First-principles data

We ran r²SCAN with spin–orbit coupling on p-type transport in PZT 75/25 (space group P1) and found that its Seebeck coefficient at 900 K (doping 1e+18 per cm³) is 707 μV/K, its Seebeck coefficient at 900 K (doping 1e+19 per cm³) is 509 μV/K, its Seebeck coefficient at 900 K (doping 1e+20 per cm³) is 311 μV/K and its Seebeck coefficient at 900 K (doping 1e+21 per cm³) is 120 μV/K.
When Cd2ZnS3 (space group Imm2) is calculated with HSE, the electronic permittivity is 5.17, the refractive index is 2.27, the birefringence is 0.015, the reflectance below the gap is 0.151 and the electronic polarisability is 19.4 Å³ per formula unit.
We ran r²SCAN on NbRhP (space group Pnma) and found that its energy of formation is -0.97 eV per atom.
We ran r²SCAN+rVV10 and r²SCAN on GaAlP2S8 (space group P222) and found that its strongest infrared line is 451 cm-1, its strongest infrared line's intensity is 1381 km/mol, its total infrared intensity is 3746 km/mol and its highest polar longitudinal frequency is 597 cm-1.
When BaHf(BO3)2 (space group R-3c) is calculated with r²SCAN, the electron Frohlich coupling is 4.61, the electron polaron binding is 263 meV, the hole Frohlich coupling is 7.69 and the mean longitudinal polar phonon is 55 meV.
We ran r²SCAN+rVV10 on Rb2Th2S5 (space group Cmce) and found that its vibrational free energy (50 K) is 29 meV/atom, its vibrational free energy (100 K) is 24 meV/atom, its vibrational free energy (200 K) is 2 meV/atom, its vibrational free energy (298 K) is -31 meV/atom, its vibrational free energy (600 K) is -175 meV/atom and its vibrational free energy (1000 K) is -425 meV/atom.
We ran r²SCAN on ScAl3N4 (space group Cm) (at 600 K) and found that its cubic forces at classical thermal displacements percent of harmonic is 18, its four phonon percent of heat carrying phonons scattering is 5 and its tunnelling percent of conductivity is 1.
We ran r²SCAN on cesium tetrafluoroaluminate (space group P-62m) (at 300 K) and found that its lattice thermal conductivity is 1.8 W/(m K), its isotopically pure lattice thermal conductivity is 1.8 W/(m K), its lattice thermal conductivity in 100 nm grains is 1.7 W/(m K), its lattice thermal diffusivity is 0.85 mm²/s, its isochoric heat capacity is 2.11 MJ/(m³ K) and its heat capacity weighted anharmonic linewidth percent of frequency is 4.3.
We ran r²SCAN with spin–orbit coupling on L12 TaIr3 (space group Pm-3m) (remark: The undoped crystal's own electrons and holes change the coefficient by 10 μV/K or more up to 10²¹ per cm³ at 300 K, up to 10²¹ at 600 K and up to 10²¹ at 900 K, and the second set's often at heavier doping and lower temperature too. Those values, of which some even have their sign reversed, hang on the overlap, and on giving electrons and holes the same relaxation time) and found that its undoped Seebeck coefficient (300 K) is -1 μV/K, its undoped Seebeck coefficient (600 K) is -2 μV/K and its undoped Seebeck coefficient (900 K) is -2 μV/K.
When rock-salt TlBr (space group Fm-3m) is calculated with r²SCAN+rVV10 and r²SCAN, the electron Frohlich coupling is 2.51, the electron polaron binding is 37 meV, the electron polaron mass is 0.51 m_e, the hole Frohlich coupling is 2.82, the hole polaron binding is 42 meV and the hole polaron mass is 0.69 m_e.
When MgTe2O5 (space group Pbcn) (at 300 K) is calculated with r²SCAN, the lattice thermal conductivity (a) is 2.9 W/(m K), the lattice thermal conductivity (b) is 2.5 W/(m K) and the lattice thermal conductivity (c) is 2.4 W/(m K).
We ran r²SCAN on w-indium nitride and found that its mean phonon frequency (In) is 158 cm-1 and its mean phonon frequency (N) is 509 cm-1.
When WMoTe2S2 (space group P-6m2) (at 600 K) is calculated with r²SCAN+rVV10, the frequency below which heat is carried in 100 nm grains (50%) is 89 cm-1 and the frequency below which heat is carried in 100 nm grains (90%) is 131 cm-1.
When electron transport in BaYGaS4 (space group P21/m) is calculated with r²SCAN with spin–orbit coupling, the Seebeck coefficient at 600 K (doping 1e+18 per cm³) is -530 μV/K, the Seebeck coefficient at 600 K (doping 1e+19 per cm³) is -334 μV/K, the Seebeck coefficient at 600 K (doping 1e+20 per cm³) is -152 μV/K and the Seebeck coefficient at 600 K (doping 1e+21 per cm³) is -38 μV/K.
We ran r²SCAN on lanthanum(III) molybdate (space group C2/c) (remark: without LO-TO splitting) and found that its top optical phonon is 930 cm⁻¹.
When A-type yttrium oxide is calculated with r²SCAN, the electron Frohlich coupling is 2.46, the electron polaron binding is 174 meV, the electron polaron mass is 1.3 m_e, the hole Frohlich coupling is 2.87, the hole polaron binding is 205 meV and the hole polaron mass is 2.1 m_e.
We ran HSE06 with spin–orbit coupling on Zr2TeS3 (space group C2/m) and found that its undoped conductivity over relaxation time (300 K) is 0.0027 ×10¹⁸ per Ω m s, its undoped conductivity over relaxation time (600 K) is 0.30 ×10¹⁸ per Ω m s and its undoped conductivity over relaxation time (900 K) is 1.8 ×10¹⁸ per Ω m s.
When AgSe2O5 (space group C2/c) is calculated with r²SCAN+rVV10, the vibrational free energy (50 K) is 63 meV/atom, the vibrational free energy (100 K) is 60 meV/atom, the vibrational free energy (200 K) is 47 meV/atom, the vibrational free energy (298 K) is 26 meV/atom, the vibrational free energy (600 K) is -74 meV/atom and the vibrational free energy (1000 K) is -263 meV/atom.
When p-type transport in CuGaTeSe (space group I212121) is calculated with HSE06 with spin–orbit coupling, the highest power factor over relaxation time (300 K) is 6.0 ×10¹⁰ W/(m K² s), the highest power factor over relaxation time (600 K) is 23 ×10¹⁰ W/(m K² s) and the highest power factor over relaxation time (900 K) is 47 ×10¹⁰ W/(m K² s).
We ran r²SCAN on Sr2CrN3 (space group P-1) (remark: without LO-TO splitting) and found that its top optical phonon is 880 cm⁻¹.
We ran r²SCAN+U on Sr3CoInO6 (space group R-3c) (at 600 K) and found that its cubic forces at classical thermal displacements percent of harmonic is 20, its four phonon percent of heat carrying phonons scattering is 7 and its tunnelling percent of conductivity is 15.
We ran r²SCAN+U on tephroite (manganese orthosilicate) and found that its mean phonon frequency (Mn) is 187 cm-1, its mean phonon frequency (Si) is 576 cm-1 and its mean phonon frequency (O) is 466 cm-1.
When Nd2MgIrO6 (space group P21/c) is calculated with HSE, the electronic permittivity is 4.80, the refractive index is 2.19, the birefringence is 0.067, the reflectance below the gap is 0.139 and the electronic polarisability is 16.2 Å³ per formula unit.
When Ba3Se4I2 (space group C2/c) (at 300 K) is calculated with r²SCAN+rVV10, the lattice thermal conductivity within one 100 nm grain (a) is 0.60 W/(m K), the lattice thermal conductivity within one 100 nm grain (b) is 0.53 W/(m K) and the lattice thermal conductivity within one 100 nm grain (c) is 0.53 W/(m K).